r2SCAN run on amorphous InGaZnO4 (cooled at 3 K/ps), Zn atom (neighbours O at 1.93, 1.98, 2.05 and 2.20 Å; nearest metal Ga at 2.78 Å; 1.87 Å from the defect) at an O vacancy (charge +1; the missing O was bonded to 1 In, 1 Ga and 2 Zn; nearest metals Zn at 1.9 Å, Ga at 2.0 Å, In at 2.5 Å, Zn at 2.9 Å and Ga at 3.7 Å) (remark: not checked against measurements; a learned potential made the glass; the isotropic part lacks core polarization; this form is never the stable one in HSE06) finished: isotropic ⁶⁷Zn hyperfine coupling constant = 33.1 MHz, ⁶⁷Zn HFC tensor principal value of least magnitude = 25.2 MHz, intermediate-magnitude principal component of the zinc-67 hyperfine interaction = 31.3 MHz, ⁶⁷Zn HFC tensor principal value of greatest magnitude = 42.8 MHz
HSE06 on r2SCAN geometries run on amorphous Ga-Zn oxide (Ga:Zn = 1:1), Zn atom (neighbours O at 1.89, 1.93 and 1.97 Å; nearest metal Ga at 2.77 Å; 3.61 Å from the defect) at an O vacancy holding one H (charge 0; as H on metal; the missing O was bonded to 1 Ga and 3 Zn; nearest metals Zn at 2.0 Å, Zn at 2.0 Å, Ga at 2.0 Å, Zn at 2.1 Å and Zn at 3.6 Å) (remark: not checked against measurements; a learned potential made the glass; the isotropic part lacks core polarization; this form is never the stable one in HSE06) finished: isotropic ⁶⁷Zn hyperfine coupling constant = 161 MHz, ⁶⁷Zn HFC tensor principal value of least magnitude = 150 MHz, intermediate-magnitude principal component of the zinc-67 hyperfine interaction = 152 MHz, ⁶⁷Zn HFC tensor principal value of greatest magnitude = 181 MHz
r2SCAN run on a-GaZnO (Ga:Zn = 1:5), Zn atom (neighbours O at 1.94, 2.02 and 2.02 Å; nearest metal Zn at 2.73 Å; 1.82 Å from the defect) at an O vacancy (charge +1; the missing O was bonded to 1 Ga and 2 Zn; nearest metals Zn at 1.7 Å, Zn at 1.8 Å, Ga at 2.5 Å, Zn at 2.7 Å and Zn at 2.8 Å) (remark: not checked against measurements; a learned potential made the glass; the isotropic part lacks core polarization; this form is never the stable one in HSE06) finished: isotropic ⁶⁷Zn hyperfine coupling constant = 199 MHz, ⁶⁷Zn HFC tensor principal value of least magnitude = 187 MHz, intermediate-magnitude principal component of the zinc-67 hyperfine interaction = 190 MHz, ⁶⁷Zn HFC tensor principal value of greatest magnitude = 220 MHz